r²SCAN gives the Zr-Ni-Al compound Zr2NiAl in P-1, #2 an average volume per atom of 17.9 Å³/atom.
r²SCAN gives Y4B3C4 in P-1, #2 an average volume per atom of 13.9 Å³/atom.
r²SCAN predicts that the Sc-Zr-Zn compound ScZr4Zn5 in P4/mmm, #123 has an average volume per atom of 18.4 Å³/atom.
r²SCAN gives strontium palladium phosphide (Sr3Pd2P4) in C2/m, #12 an average volume per atom of 21.6 Å³/atom.
r²SCAN predicts that La3Au2 in C2/m has an average volume per atom of 30.8 Å³/atom.
r²SCAN predicts that tungsten ruthenium boride (W2Ru6B) in Fm-3m, #225 has an average volume per atom of 13.3 Å³/atom.
r²SCAN predicts that the Ca-Au-Ga compound CaAu6Ga3 in P1, #1 has an average volume per atom of 20.2 Å³/atom.
r²SCAN predicts that cesium beryllium gallium fluoride (CsBe2GaF8) in R-3m, #166 has an average volume per atom of 15.7 Å³/atom.
r²SCAN gives the Ba-La-Zn compound BaLaZn4 in P6/mmm, #191 an average volume per atom of 25.4 Å³/atom.
r2SCAN+U gives Y2CoPtO6 in P21/c an average volume per atom of 11.6 Å³/atom.
r²SCAN predicts that the Ir-Zn compound IrZn6 in Cmmm, #65 has an average volume per atom of 14.8 Å³/atom.
r²SCAN gives the Ba-Sr-Ca compound Ba2Sr3Ca7 in P2/m, #10 an average volume per atom of 51.3 Å³/atom.